Computed values

r2SCAN run on Na₃BiO₄ in P2/c finished: energy of formation = -1.5 eV/atom; vs lab value: formation enthalpy = -288 kcal/mol (298 K)
r2SCAN run on ScH₃ in Pm3̄n finished: energy of formation = -0.5 eV/atom
r2SCAN+rVV10 run on YInSe in P4/nmm finished: energy of formation = -1.3 eV/atom
r2SCAN run on LaCo₂SiB in I4mm finished: energy of formation = -0.5 eV/atom
PBE run on CaPd2In in Fm-3m finished: energy of formation = -0.6 eV/atom
r2SCAN run on CdGaAsS in R3m finished: energy of formation = -0.6 eV/atom
r2SCAN+rVV10 run on CuAg₃Al₉ in I4mm finished: energy of formation = 0.0 eV/atom
r2SCAN run on HfOs2P2 in P-3m1 finished: energy of formation = -0.6 eV/atom